Computed values

Q: What does PBEsol give for BN: monolayer hexagonal BN with 1 Al and 4 C added, and 1 B removed, structure dc8e2a?
A: The energy relative to the initial configuration is 1.90 eV.

Q: What does PBEsol give for SiC: 4H-SiC with 4 C added and 1 Si removed, in charge state −2, structure 8c2240?
A: The energy relative to the initial configuration is -8.30 eV.